KRb3Cl4F4 in Amm2, +3.6% shear strain between [001] and [100]
functional: r²SCAN
remark: without LO-TO splitting
highest zone-center phonon frequency: 428 cm⁻¹

Sr2HfO4 in Pbam
functional: PBEsol
remark: without LO-TO splitting
highest zone-center phonon frequency: 631 cm⁻¹